Calculated properties

Q: What does r2SCAN give for hexagonal FeGa2Al6 in P-62m?
A: The modulus of rigidity (G) is 48 GPa and the Young's modulus is 123 GPa.